1. monoclinic HfO2(001) on amorphous SiO2, O atom (bonded to 4 Hf at 2.09 to 2.44 Å; 2.7 Å from the defect's centre; 2.5 Å into the monoclinic HfO2 from the interface) at an O vacancy (charge -2; 1.8 Å into the monoclinic HfO2 from the interface) in a stack: r²SCAN ΔSCF on HSE06 geometries (remark: atoms' shifts narrowly missed their lab check; one small model of the interface) O 1s chemical shift relative to the same atom in the absence of the defect -0.39 eV
2. a-In–Ga–Zn–O with cation ratio In:Ga:Zn = 3:1:2, O atom (neighbours Ga at 1.87 Å (which has 4 O), In at 2.21 Å (5 O), In at 2.34 Å (5 O), In at 2.52 Å (6 O); 2.53 Å from the defect) at an O vacancy holding one H (charge +1; as H on metal; the missing O was bonded to 2 In, 1 Ga and 1 Zn; nearest metals Zn at 2.0 Å, In at 2.1 Å, Ga at 2.3 Å, In at 2.5 Å and Zn at 3.2 Å): HSE06 ΔSCF on r²SCAN geometries (remark: not checked against measurements; a learned potential made the glass; without the cell's charged background, about 0.2 eV higher per unit of positive charge) O 1s core-level binding energy shift relative to the O average in the defect-free film 0.40 eV
3. amorphous Ga-Zn-O with Ga:Zn = 1:5, O atom (neighbours Zn at 1.87 Å (which has 4 O), Zn at 1.88 Å (3 O), Zn at 1.94 Å (4 O); 2.78 Å from the defect) at interstitial H (charge -1; as H on metal; nearest metals Zn at 1.6 Å, Zn at 1.8 Å, Zn at 1.9 Å, Zn at 3.3 Å and Zn at 3.4 Å): r²SCAN ΔSCF (remark: not checked against measurements; a learned potential made the glass; usually not the lowest form at this charge; without the cell's charged background, about 0.2 eV higher per unit of positive charge) O 1s core-level binding energy shift relative to the O average in the defect-free film -0.52 eV
4. a-InGaZnO4 cooled at a rate of 3 × 10¹² K/s, O atom (neighbours Ga at 1.88 Å (which has 5 O), Zn at 1.96 Å (4 O), Zn at 2.02 Å (4 O), In at 2.23 Å (6 O)), defect-free, quenched sample 1: HSE06 ΔSCF on r²SCAN geometries (remark: not checked against measurements; a learned potential made the glass) O 1s core-level binding energy shift relative to the O average in the defect-free film 0.48 eV